Computed values

amorphous Al2O3 with 7.2 OH per nm², reaction OH* + ethanedithiol → C2H5S2* + H2O (ethanedithiol = 1,2-ethanedithiol), 1.11 nm² cell / r2SCAN+rVV10 (remark: not checked against measurements; one patch of a glass that a learned potential made; the slab has a lower form) / reaction energy with the products still adsorbed, referenced to the separated reactants -0.81 eV / E(separated products) − E(separated reactants) -0.20 eV / desorption energy E_des of the gas-phase product 0.61 eV